Q: What does r²SCAN give for La4GeTe3 in Cmmm?
A: The lowest plasma energy Ep over electric-field directions is 3.08 eV, the ratio of the second-largest to the largest principal plasma energy is 0.98, the planar-surface αs is 64 %, the visible light transmission (VLT) at 10 nm film thickness is 54 %, the −ε′/ε″ (633 nm) is 0.00 and the reflectance R at λ = 633 nm is 29 %.

Q: What does PBEsol give for Rh13Pt3 in Amm2 (wavelength: 532, thickness: 10)?
A: The lowest plasma energy Ep over electric-field directions is 7.07 eV, the ratio of the second-largest to the largest principal plasma energy is 0.99, the reflectance R at λ = 532 nm is 81 %, the −ε′/ε″ (532 nm) is 1.35, the CIE L* is 92 and the CIE a* is 0.00.